1. SiCl4 on the (101) surface of α-cristobalite SiO2 carrying 4.9 OCH3 groups per nm², adsorbed as the whole molecule, 0.61 per square nanometre: ωB97M-V//r²SCAN+rVV10 (remark: not checked against measurements; distant slab atoms move, so it may depend on the cell's size; at best metastable, as a reacted form is lower in r2SCAN+rVV10) adsorption energy (negative if bound) -0.43 eV